First-principles data

## VMn<sub>2</sub>Al<sub>5</sub> [I4/mmm]
r2SCAN results
volume per atom: 14.0 Å³ per atom